Computed values

Within HSE06@PBE, ordered Mg0.25Cd0.25Zn0.5O (Pm) (+1% uniaxial deformation along [001]) is found to have a calculated smallest direct gap of 2.384 eV.